r2SCAN predicts that orthorhombic Pt$_{4}$Rh$_{3}$ (space group Immm) (+2.4% strain applied along the [001] axis) has a density of states within about 0.2 eV of the Fermi level of 1.730 states/eV per atom, an energy relative to the unstrained cell of 5.917 meV/atom and a uniaxial stress, positive in tension of 4.811 GPa.